formula, symmetry, theory, computed lowest direct band-to-band transition energy minus band gap in DD-RSH-CAM [eV]
orthorhombic Ag₃SbS₄, No. 31, DD-RSH-CAM with spin-orbit coupling, 0.00
CuGa5Se8, P-42m, DD-RSH-CAM with spin-orbit coupling, 0.05
two-layer pseudowollastonite (CaSiO₃), No. 15, DD-RSH-CAM, 0.04
Sc2Ti2O7, C2/m, DD-RSH-CAM, 0.11
rhombohedral ScGa(BO₃)₂, No. 148, DD-RSH-CAM with spin-orbit coupling, 0.23
tetragonal CuGa₂AsTe₂, No. 119, DD-RSH-CAM with spin-orbit coupling, 0.00
orthorhombic Sr₂Al₂SiO₇, No. 35, DD-RSH-CAM with spin-orbit coupling, 0.15
orthorhombic BaSrPb₂O₆, No. 26, DD-RSH-CAM with spin-orbit coupling, 0.00
HgZn3Te4, I-42m, DD-RSH-CAM with spin-orbit coupling, 0.00
tetragonal Tl₂HgSiSe₄, No. 121, DD-RSH-CAM with spin-orbit coupling, 0.01
2H-WSe₂, No. 194, DD-RSH-CAM with spin-orbit coupling, 0.30
cubic Cd₃ZnSe₄, No. 215, DD-RSH-CAM with spin-orbit coupling, 0.00
sodalite-type Cd₄Al₆O₁₂Te, -, DD-RSH-CAM with spin-orbit coupling, 0.00
In2TeSe, R3m, DD-RSH-CAM with spin-orbit coupling, 0.00
rhombohedral SbSiTe₃, No. 148, DD-RSH-CAM with spin-orbit coupling, 0.00
orthorhombic Bi₄Se₃S₃, No. 26, DD-RSH-CAM with spin-orbit coupling, 0.00